At the r2SCAN meta-GGA level, the Ge<sub>As</sub> defect (site 5 of 5) in Ga<sub>4</sub>Ba<sub>7</sub>As<sub>9</sub> (Pmmn) (1/18 substitution) (remark: doubtful: it includes the strain energy of another functional's geometry) shows an energy of substitution of 1.84 eV.
At the SevenNet-l3i5 (machine-learned potential) level, the Ti<sub>Nb</sub> defect in D019 Co<sub>3</sub>Nb (1/6 substitution) shows an energy of substitution of -0.40 eV.
According to r²SCAN+rVV10, the In<sub>Al</sub> defect in AlN (1/18 substitution) (remark: doubtful: it includes the strain energy of another functional's geometry) has an energy of substitution of 3.72 eV.
At the GGA-PBE level, the Fe<sub>Ni</sub> defect (next to 1 Ge, 6 Ni and 6 Si) in ordered NiGe<sub>0.25</sub>Si<sub>0.75</sub> (R3) (1/16 substitution) shows an energy of substitution of -0.44 eV.
At the WC level, the Bi<sub>Mg</sub> defect in HfAl<sub>2</sub>MgO<sub>6</sub> (Imm2) (1/4 substitution) (remark: doubtful: it includes the strain energy of another functional's geometry) shows an energy of substitution of 5.79 eV.
According to PET-OMAD-S (machine-learned potential), the Si<sub>Ge</sub> defect in Ge<sub>3</sub>C<sub>5</sub> (P-43m) (1/24 substitution) has an energy of substitution of -1.29 eV.
At the GGA-PBE level, the Mo<sub>V</sub> defect in BVS<sub>4</sub> (I-4) (1/5 substitution) (remark: doubtful: it includes the strain energy of another functional's geometry) shows an energy of substitution of 0.74 eV.
According to r2SCAN meta-GGA, the Zn<sub>Al</sub> defect in C15 Al<sub>2</sub>Ca (Fd-3m) (1/16 substitution) has an energy of substitution of 0.23 eV.
At the revPBE+D3(BJ) level, the Sn<sub>Sb</sub> defect in Ga<sub>3</sub>As<sub>2</sub>Sb (P3m1) (1/4 substitution) (remark: doubtful: it includes the strain energy of another functional's geometry) shows an energy of substitution of 0.48 eV.
At the PET-OMAD-S (machine-learned potential) level, Ga substituting for C (site 1 of 3) in C3GeSi6 (Cm) (1 in 9) shows an energy of substitution of 0.69 eV.
At the GGA-PBEsol level, the P<sub>S</sub> defect (site 3 of 4) in ordered Hg<sub>0.25</sub>Zn<sub>0.75</sub>S (Pm) (+2% biaxial strain in the (010) plane ({11-20} of the parent hexagonal lattice), 1 in 16 substituted) shows an energy of substitution of 2.26 eV.
According to MACE-MPA-0 (machine-learned potential), Cl substituting for Se (next to 3 Mo) in TaMoS2Se2 (R3m) (1 in 8) (remark: doubtful: it includes the strain energy of another functional's geometry) has an energy of substitution of 0.57 eV.